Computed values

formula, case, theory, remark, result
loss of one CH3CH(CH2)CH3 ligand from Al(CH3CH(CH2)CH3)3F* to form Al(CH3CH(CH2)CH3)2F* + CH3CH(CH2)CH3* on the aluminum/ruthenium-terminated RuAl(110) facet, -, rev-vdW-DF2, -, "transition-state Al–C bond length for the bond being broken 2.81 Å; ν_imag of the transition state (magnitude, slab frozen) 71 cm^-1; net adsorbate charge at the transition state from Bader analysis -0.59 e; ZPE correction to the forward barrier -0.01 eV"
elementary step AlH(CH3)* + * → AlH* + CH3* on Al-terminated NiAl(100), -, rev-vdW-DF2, -, "transition-state Al–C bond length for the bond being broken 3.27 Å; ν_imag of the transition state (magnitude, slab frozen) 64 cm^-1; ZPE correction to the forward barrier -0.05 eV"
reaction Al(Me-amd)(CH3)2* → Al(Me-amd)(CH3)* + CH3* on Al/Cu-terminated θ-CuAl2(101), "Me-amd: N,N'-dimethylacetamidinate", rev-vdW-DF2, -, "transition-state Al–C bond length for the bond being broken 2.50 Å; ν_imag of the transition state (magnitude, slab frozen) 94 cm^-1; net adsorbate charge at the transition state from Bader analysis -0.32 e; ZPE correction to the forward barrier -0.02 eV"
reaction Al(hfac)(CH3)2* → Al(hfac)(CH3)* + CH3* on Rh(111), hfac: hexafluoroacetylacetonate, rev-vdW-DF2, -, "transition-state Al–C bond length for the bond being broken 3.05 Å; ν_imag of the transition state (magnitude, slab frozen) 43 cm^-1; net adsorbate charge at the transition state from Bader analysis -0.27 e; ZPE correction to the forward barrier -0.02 eV"
reaction Al(EtCp)I2* → AlI2* + (EtCp)* on Al-terminated Ni2Al3(10-11), -, rev-vdW-DF2, -, "transition-state Al–C bond length for the bond being broken 2.54 Å; ν_imag of the transition state (magnitude, slab frozen) 61 cm^-1; net adsorbate charge at the transition state from Bader analysis -2.13 e; ZPE correction to the forward barrier 0.00 eV"
"Al(CH3)3_ad → Al(CH3)2_ad + CH3_ad on Br-precovered Al3Ti(110) (Al-term., 8.6 Br_ad/nm²)", periodic surface cell of 1.4 square nanometres, rev-vdW-DF2, "the layer has a lower arrangement that the search missed; the surface itself rearranges; counts from the reactant's rearranged layer; the top may be too high, as its layer is in a higher form than the reactant's; may include a further rebuilding of the surface", "transition-state Al–C bond length for the bond being broken 3.14 Å; ν_imag of the transition state (magnitude, slab frozen) 41 cm^-1; net adsorbate charge at the transition state from Bader analysis 0.09 e; ZPE correction to the forward barrier 0.05 eV"
the reaction Al(CH3)2Cl* → Al(CH3)Cl* + CH3* on Al-terminated Al3Ta(110) precovered with 3.6 N(CH3)2 per nm², 1.4 nm² cell, rev-vdW-DF2, "the layer rearranges into a higher form than its reference, and a lower one may exist", "transition-state Al–C bond length for the bond being broken 2.54 Å; ν_imag of the transition state (magnitude, slab frozen) 82 cm^-1; net adsorbate charge at the transition state from Bader analysis -1.00 e; ZPE correction to the forward barrier -0.04 eV"